{"formula": "Zn6SSe5", "sg": "Cm", "xc": "r2SCAN", "lattice parameter a [Å]": 6.878, "unit-cell edge length b [Å]": 11.92, "length of lattice vector c [Å]": 6.880, "density [g/cm3]": 5.114, "avg. NN distance r_NN [Å]": 2.403, "conventional-cell β [deg]": 109.4}
{"formula": "Sb2Se2Te", "case": "sheet, two layers, turned 180°, Se over Te", "xc": "PBE+D3(BJ)", "lattice parameter a [Å]": 4.081, "avg. NN distance r_NN [Å]": 2.904, "thickness between the outermost atoms [Å]": 17.59, "vertical separation of the two layer centers [Å]": 10.61}
{"formula": "CdZnSeTe", "sg": "Pmm2", "xc": "PBEsol", "lattice parameter a [Å]": 4.250, "unit-cell edge length b [Å]": 4.300, "length of lattice vector c [Å]": 6.087, "density [g/cm3]": 5.738, "avg. NN distance r_NN [Å]": 2.559, "average distance from Cd to its 4 nearest neighbors [Å]": 2.703}
{"formula": "WO3", "sg": "P4/nmm", "xc": "r2SCAN", "lattice parameter a [Å]": 5.300, "length of lattice vector c [Å]": 3.969, "density [g/cm3]": 6.904, "avg. NN distance r_NN [Å]": 1.817, "average distance from W to its 5 nearest neighbors [Å]": 1.863, "expt.": "a = 5.25, c = 3.915 Å (α (tetragonal), phase stable 720 to 900 C); WO3 (P21/c): density 7.16 g/cm³ (crystalline, approximate)"}
{"formula": "indium(II) telluride", "case": "two-dimensional structure, parallel-stacked bilayer with Te in the hollow position", "xc": "r²SCAN+D3(BJ)", "lattice parameter a [Å]": 4.315, "avg. NN distance r_NN [Å]": 2.814, "thickness between the outermost atoms [Å]": 14.47, "vertical separation of the two layer centers [Å]": 8.931}
{"formula": "tungsten(IV) sulfide", "case": "two-dimensional structure", "xc": "PBE+D3(BJ)", "lattice parameter a [Å]": 3.158, "avg. NN distance r_NN [Å]": 2.411, "thickness between the outermost atoms [Å]": 3.155}
{"formula": "HfSeTe", "case": "two-dimensional structure, 2L, θ = 180°, Te atop Te", "xc": "PBE+D3(BJ)", "lattice parameter a [Å]": 3.806, "avg. NN distance r_NN [Å]": 2.737, "thickness between the outermost atoms [Å]": 9.851, "vertical separation of the two layer centers [Å]": 6.474}
{"formula": "RbNaH₂O₂", "sg": "Pm", "xc": "PBEsol", "lattice parameter a [Å]": 4.214, "unit-cell edge length b [Å]": 4.014, "length of lattice vector c [Å]": 5.913, "density [g/cm3]": 2.514, "avg. NN distance r_NN [Å]": 1.484, "conventional-cell β [deg]": 109.8}
{"formula": "Hf₃ZrC₂N₂", "sg": "Pm", "xc": "PBEsol", "lattice parameter a [Å]": 5.593, "unit-cell edge length b [Å]": 3.231, "length of lattice vector c [Å]": 5.594, "density [g/cm3]": 11.82, "avg. NN distance r_NN [Å]": 2.271, "conventional-cell β [deg]": 109.4}
{"formula": "stannic sulfide", "case": "two-dimensional structure, bilayer, 180° twist, S on top of Sn", "xc": "PBE+D3(BJ)", "lattice parameter a [Å]": 3.659, "avg. NN distance r_NN [Å]": 2.580, "thickness between the outermost atoms [Å]": 8.820, "vertical separation of the two layer centers [Å]": 5.857}
{"formula": "vanadium(IV) sulfide", "case": "two-dimensional structure, 2L, parallel, top-layer S over bottom-layer V", "xc": "PBE+D3(BJ)", "lattice parameter a [Å]": 3.137, "avg. NN distance r_NN [Å]": 2.343, "thickness between the outermost atoms [Å]": 8.774, "vertical separation of the two layer centers [Å]": 5.788}
{"formula": "chalcopyrite-type zinc germanium diphosphide", "xc": "PBEsol", "lattice parameter a [Å]": 5.420, "length of lattice vector c [Å]": 10.70, "density [g/cm3]": 4.225, "avg. NN distance r_NN [Å]": 2.334, "average distance from P to its 4 nearest neighbors [Å]": 2.337, "expt.": "a = 5.463, c = 10.74 Å (chalcopyrite, 298 K), density 4.17 g/cm³ (chalcopyrite)"}